compound, space group, case, functional, remark, average nearest-neighbor outward relaxation at the defect site [angstrom], maximum host-atom displacement [angstrom]
monoclinic Sn2Si6C5Ge3, "Pm, monoclinic", "neutral Ge-on-Sn antisite (Ge_Sn) (next to 3 C and 1 Ge), calculated in a cell of 32 atoms", DFT-r2SCAN, -, -0.093, 0.182
monoclinic Ti2PtNiGe2, "Pm, monoclinic", "neutral Ge vacancy (V_Ge) (site 4 of 8), calculated in a cell of 48 atoms", DFT-r2SCAN, -, 0.010, 0.058
BaSrZn2, R3m, "neutral Ba-on-Sr antisite, 28-atom cell", DFT-r2SCAN, -, 0.015, 0.051
BaAu8Cu4, C2/m, "neutral Au-on-Cu antisite, 26-atom cell", DFT-r2SCAN, -, 0.078, 0.107
cubic CrRh7, "Fm-3m, cubic", "neutral Rh vacancy (V_Rh) (next to 2 Cr and 10 Rh), calculated in a cell of 32 atoms", DFT-PBEsol, -, -0.019, 0.025
Ga4Al4N7As, Cm, "neutral N vacancy (site 2 of 7), 32-atom cell", DFT-r2SCAN, -, -0.116, 0.330
monoclinic Ti5MnRh6, "P2/m, monoclinic", "neutral Rh vacancy (V_Rh) (12-fold site), calculated in a cell of 24 atoms", DFT-r2SCAN, -, -0.038, 0.083
MgY2Cu2, P4/mbm, "neutral Mg-on-Y antisite, 30-atom cell", DFT-r2SCAN, -, -0.082, 0.090
monoclinic PdTa2Te6, "C2/m, monoclinic", "neutral Ta vacancy (V_Ta), calculated in a cell of 27 atoms", r²SCAN+rVV10, -, -0.020, 0.508
orthorhombic Zn8S4Se3Te, "Pmm2, orthorhombic", "neutral Zn vacancy (V_Zn) (site 4 of 5), calculated in a cell of 32 atoms", DFT-r2SCAN, -, -0.098, 0.213
monoclinic InAl3N3P, "Pm, monoclinic", "neutral P vacancy (V_P), calculated in a cell of 32 atoms", DFT-r2SCAN, -, -0.034, 0.373
Sr4Nb3O10, I4/mmm, "neutral Sr vacancy (12-fold site), 34-atom cell", DFT-r2SCAN, -, 0.044, 0.181
Ba4MgIn, P4/mmm, "neutral Mg-on-Ba antisite (13-fold site), 24-atom cell", DFT-r2SCAN, -, -0.231, 0.554
tetragonal Hf2TiPt9, "P4/mmm, tetragonal", "neutral Pt vacancy (V_Pt) (site 3 of 4), calculated in a cell of 24 atoms", DFT-r2SCAN, -, -0.022, 0.042
tetragonal Zr2FeNi9, "P4/mmm, tetragonal", "neutral Zr-on-Ni antisite (Zr_Ni) (site 4 of 4), calculated in a cell of 48 atoms", DFT-r2SCAN, -, 0.106, 0.179
tetragonal CrAl, "P4/nmm, tetragonal", "neutral Cr vacancy (V_Cr), calculated in a cell of 32 atoms", DFT-r2SCAN, doubtful, -0.045, 0.129
orthorhombic Ga4Al3P7, "Imm2, orthorhombic", "neutral P-on-Al antisite (P_Al) (site 1 of 2), calculated in a cell of 28 atoms", DFT-r2SCAN, -, 0.051, 0.062
TiSn3S6Se2, P-3m1, "neutral Se vacancy, 36-atom cell", rVV10, -, -0.005, 0.723
PbP2O6, P21/c, "neutral P vacancy (site 1 of 4), 72-atom cell", DFT-HSE06, -, -0.309, 1.552
monoclinic MgCdZnSe3, "Cm, monoclinic", "neutral Se vacancy (V_Se) (next to 2 Cd, 1 Mg and 1 Zn), calculated in a cell of 36 atoms", DFT-r2SCAN, -, -0.243, 0.714
Hf2PdNiSi4, Pm, "neutral Ni-on-Pd antisite, 32-atom cell", DFT-r2SCAN, -, -0.098, 0.140
hexagonal PdMoP2, "P63/mmc, hexagonal", "neutral P-on-Pd antisite (P_Pd), calculated in a cell of 32 atoms", DFT-r2SCAN, -, -0.039, 0.065
trigonal Pt5Se9Te, "P3m1, trigonal", "neutral Se vacancy (V_Se) (site 2 of 9), calculated in a cell of 60 atoms", r²SCAN+D3(BJ), -, 0.059, 0.117
hexagonal Cr3GaC2, "P63/mmc, hexagonal", "neutral C vacancy (V_C), calculated in a cell of 48 atoms", DFT-r2SCAN, -, 0.065, 0.100